Calculated properties

hcp cadmium (space group P6_3/mmc, #194), (0001) surface, film thickness 13.2 Å
functional: RPBE
average DOS within approximately ±0.2 eV of the Fermi level: 0.329 states/eV per atom

Z phase (NbCrN), (1 0 0) surface, film thickness 4.5 Å
functional: LDA
remark: doubtful
average DOS within approximately ±0.2 eV of the Fermi level: 0.866 states/eV per atom